When one impact of a neutral 5 eV H atom on Si(100)-(2×1) surface with all dimers doubly occupied by F (one per dimer atom) (normal incidence, aimed 0.1 Å from the highest Si atom, on a line passing 0.59 Å from an F 1.5 Å above the top and 0.10 Å from an Si at the top, slab at 0 K, depths below the host's highest atom, negative above it) is calculated with r2SCAN molecular dynamics (remark: the total energy wasn't well conserved; one trajectory, not a mean), the kinetic energy of the slab (at 0.3 fs) is 0.00 eV, the kinetic energy of the slab (at 2.3 fs) is 0.00 eV, the kinetic energy of the slab (at 4.4 fs) is 0.00 eV, the kinetic energy of the slab (at 6.6 fs) is 0.01 eV, the kinetic energy of the slab (at 9.1 fs) is 0.21 eV and the kinetic energy of the slab (at 11.6 fs) is 0.52 eV.
When one impact of a neutral 35 eV Ar atom on bare amorphous Al2O3 (incident along the normal, aimed at a point 0.1 Å from the middle of the widest gap between the top atoms, on a line that passes 0.60 Å from O 1.6 Å below the top and 1.78 Å from Al 1.7 Å below the top, slab at 0 K, depths below the host's highest atom, negative above it) is calculated with r2SCAN molecular dynamics (remark: one trajectory, not a mean; a learned potential made the glass), the kinetic energy of the slab (at 279.1 fs) is 9.54 eV.
When one impact of a neutral 25 eV He atom on clean W(100) (incidence ⊥ surface, two top-layer W atoms 1.21 and 1.58 Å off the incident axis, slab T = 0 K, depth from the top host atom (+ below, − above)) is calculated with r2SCAN molecular dynamics (remark: one trajectory, not a mean), the kinetic energy of the slab (at 340.9 fs) is 6.19 eV.
We ran r2SCAN molecular dynamics on one impact of a neutral 25 eV H atom on amorphous SiO2 with 4.1 Si-CH3 per nm² (incidence angle 0° from the normal, closest approach of the incident line 0.98 Å to H 1.2 Å up and 1.54 Å to H 1.4 Å up from the top, substrate temperature 0 K, depths taken below the uppermost host atom, with negative values above it) (remark: one trajectory, not a mean; a learned potential made the glass) and found that its kinetic energy of the slab (at 0.1 fs) is 0.00 eV, its kinetic energy of the slab (at 1 fs) is 0.00 eV, its kinetic energy of the slab (at 2 fs) is 0.00 eV, its kinetic energy of the slab (at 2.9 fs) is 0.00 eV, its kinetic energy of the slab (at 3.8 fs) is 0.01 eV and its kinetic energy of the slab (at 4.7 fs) is 0.03 eV.